Simulation summary

HSE06 gives Cd2BeS2Te [I-4m2] a volume of 24 Å^3/atom.